## gas-phase ion-pair formation e⁻ + Sc(NH2)(OEt)2 → Sc(OEt)2⁺ + NH2⁻ + e⁻
CCSD(T)//ωB97X-D3(BJ) results
remark: not checked against measurements
thermodynamic threshold energy at 0 K: 9.22 eV

## 16-formula-unit anatase TiO$_{2}$ cell containing 1 substitutional Zn_Ti and 2 interstitial H_i, stress-free P1 structure, lowest-energy arrangement identified
r2SCAN+rVV10 results
remark: not checked against measurements
average length of the bonds to titanium: 1.945 Å
length of the shortest bond to any titanium atom: 1.802 Å
effective coordination number (ECN) of titanium: 5.9
maximum deviation of titanium from its ideal crystallographic position: 0.13 Å
average length of the bonds to zinc: 2.031 Å
length of the shortest bond to any zinc atom: 1.945 Å

## ordered Ga$_{0.25}$Al$_{0.75}$P in P$\bar{4}$3m, Zn substituting for Al (Zn$_{\mathrm{Al}}$), ordered phase of the alloy
HSE06 results
remark: a further charge may be stable; not checked against measurements
most positive stable charge: 0.00 e
lowest charge state that is stable: -1 e

## HfO$_{2}$ in Pca2$_{1}$, La-H pair (La$_{\mathrm{Hf}}$–H$_{\mathrm{i}}$), charge +1, spin 1/2, about C1 symmetry, nucleus: O with 1 O at 2.07 Å and 4 Hf at 2.21 to 2.29 Å, 2.07 Å from the atom with the most spin
HSE06 results
remark: a lower, rearranged state exists; the electron may be partly the host's own
isotropic hyperfine parameter a for ¹⁷O: -70.6 MHz
¹⁷O anisotropic HFCC A$_{aniso}$ (A∥ = A$_{iso}$ + 2A_aniso): -65.5 MHz
¹⁷O quadrupolar coupling constant C$_{Q}$: -6.30 MHz
η$_{Q}$: 0.25
local spin population from Voronoi analysis: 0.397 electrons
site-projected net spin of s character (PAW sphere): 0.011 electrons

## corundum (Al$_{2}$O$_{3}$), Si-O pair (Si$_{\mathrm{Al}}$–O$_{\mathrm{i}}$), charge 0, spin 1/2, about C1 symmetry, nucleus: O with 4 Al at 1.86 to 1.98 Å, 4.04 Å from the atom with the most spin
DD-PBE0 on HSE06 geometries results
remark: this charge is never the stable one
isotropic hyperfine parameter a for ¹⁷O: -19.2 MHz
¹⁷O anisotropic HFCC A$_{aniso}$ (A∥ = A$_{iso}$ + 2A_aniso): -4.92 MHz
¹⁷O quadrupolar coupling constant C$_{Q}$: 2.16 MHz
local spin population from Voronoi analysis: 0.026 electrons

## OH-terminated α-cristobalite SiO$_{2}$(101) with 4.9 single Si-OH groups per nm², band of the symmetric C-H stretch of CH2 bonded to C and Ru (2 modes per cell) at the reacting site after the step O-H* + Ru(EtCp)(dmpd) → O-Ru(dmpd)* + EtCpH (dmpd = 2,4-dimethylpentadienyl), in-plane cell area of 1.6 nm²
rev-vdW-DF2 results
remark: the product may have lower forms
mean length of the bonds involved in the stretch: 1.098 Å

## Ca-doped m-HfO$_{2}$ (space group P21/c), 3.12 cat.% Ca, with 1.56% compensating and 1.56% uncompensated vacancies on the O sites, fully relaxed, single Hf$_{31}$CaO$_{62}$ SQS
HSE06 results
remark: not checked against measurements
computed electronic band gap (counting any defect levels): 2.76 eV

## Mn_2/(2×1)-O/Mo(110) (θ_O = 0.5 ML, O at 3-fold hollow sites), lowest-energy structure found, surface reactions included
r2SCAN+rVV10 results
remark: it reacts with the surface, and a lower structure may well be missing
min. d(Mn–Mn), intracluster: 2.59 Å
d$_{min}$ to surface O: 2.00 Å
Σq_Bader over the cluster atoms: 1.29 e
Hirshfeld net spin population N↑ − N↓ of the cluster: 0.4 μB
adhesion energy from a single-point free-cluster reference at the supported geometry (positive if bound): 5.37 eV